With DD-r2SCANH with spin-orbit coupling, we obtain for PbSc2S4 (Pnma, orthorhombic) a lowest direct band-to-band transition energy minus band gap in DD-r2SCANH of 0.35 eV.
Calculations on perovskite LuGaO3 (Pnma, orthorhombic) with DD-r2SCANH with spin-orbit coupling yield a lowest direct band-to-band transition energy minus band gap in DD-r2SCANH of 0.00 eV.
With DD-r2SCANH with spin-orbit coupling, we obtain for Rb2PtI2Cl4 (I4/mmm) a lowest direct band-to-band transition energy minus band gap in DD-r2SCANH of 0.31 eV.
With DD-r2SCANH with spin-orbit coupling, we obtain for ordered Mg0.2Zn0.8Te (I-4, tetragonal) a lowest direct band-to-band transition energy minus band gap in DD-r2SCANH of 0.00 eV.
With DD-r2SCANH with spin-orbit coupling, we obtain for NbFeSb (F-43m) a lowest direct band-to-band transition energy minus band gap in DD-r2SCANH of 0.69 eV.
With DD-r2SCANH, we obtain for V2O5 (C2/m) a lowest direct band-to-band transition energy minus band gap in DD-r2SCANH of 0.01 eV.
Calculations on spinel Y2MgSe4 with DD-r2SCANH with spin-orbit coupling yield a lowest direct band-to-band transition energy minus band gap in DD-r2SCANH of 0.00 eV.
Calculations on RbF3 (R-3m, rhombohedral) with DD-r2SCANH with spin-orbit coupling yield a lowest direct band-to-band transition energy minus band gap in DD-r2SCANH of 0.00 eV.
With DD-r2SCANH with spin-orbit coupling, we obtain for MgHfN2 (I4_1/amd, tetragonal) a lowest direct band-to-band transition energy minus band gap in DD-r2SCANH of 0.00 eV.
With DD-r2SCANH with spin-orbit coupling, we obtain for monoclinic NaSbS2 a lowest direct band-to-band transition energy minus band gap in DD-r2SCANH of 0.00 eV.
Calculations on Sn2SF2 (Imm2, orthorhombic) with DD-r2SCANH with spin-orbit coupling yield a lowest direct band-to-band transition energy minus band gap in DD-r2SCANH of 0.18 eV.
With DD-r2SCANH with spin-orbit coupling, we obtain for BaSr2Cl6 (Immm, orthorhombic) a lowest direct band-to-band transition energy minus band gap in DD-r2SCANH of 0.07 eV.
With DD-r2SCANH with spin-orbit coupling, we obtain for AgInI4 (I-4, tetragonal) a lowest direct band-to-band transition energy minus band gap in DD-r2SCANH of 0.00 eV.
Calculations on Ba2AuO2Cl (R-3m, rhombohedral) with DD-r2SCANH with spin-orbit coupling yield a lowest direct band-to-band transition energy minus band gap in DD-r2SCANH of 0.00 eV.
With DD-r2SCANH with spin-orbit coupling, we obtain for GaF3 (R-3) a lowest direct band-to-band transition energy minus band gap in DD-r2SCANH of 0.05 eV.
With DD-r2SCANH with spin-orbit coupling, we obtain for RaPtI6 (R-3, rhombohedral) a lowest direct band-to-band transition energy minus band gap in DD-r2SCANH of 0.00 eV.
Calculations on NaLu2TaO4F4 (I-42m, tetragonal) with DD-r2SCANH with spin-orbit coupling yield a lowest direct band-to-band transition energy minus band gap in DD-r2SCANH of 0.00 eV.
Calculations on Cu5ScS4 (Pm, monoclinic) with DD-r2SCANH with spin-orbit coupling yield a lowest direct band-to-band transition energy minus band gap in DD-r2SCANH of 0.11 eV.
Calculations on Be2(BO3)F (R32, rhombohedral) with DD-r2SCANH yield a lowest direct band-to-band transition energy minus band gap in DD-r2SCANH of 0.05 eV.
Calculations on BaSiO3 (P21) with DD-r2SCANH with spin-orbit coupling yield a lowest direct band-to-band transition energy minus band gap in DD-r2SCANH of 0.33 eV.
With DD-r2SCANH with spin-orbit coupling, we obtain for Te2S7 (C2) a lowest direct band-to-band transition energy minus band gap in DD-r2SCANH of 0.26 eV.
With DD-r2SCANH with spin-orbit coupling, we obtain for Cs2P4S11 (C2, monoclinic) a lowest direct band-to-band transition energy minus band gap in DD-r2SCANH of 0.11 eV.
With DD-r2SCANH with spin-orbit coupling, we obtain for Cs2YbCl4 (I4/mmm) a lowest direct band-to-band transition energy minus band gap in DD-r2SCANH of 0.00 eV.
Calculations on tetragonal KBH4 with DD-r2SCANH yield a lowest direct band-to-band transition energy minus band gap in DD-r2SCANH of 0.02 eV.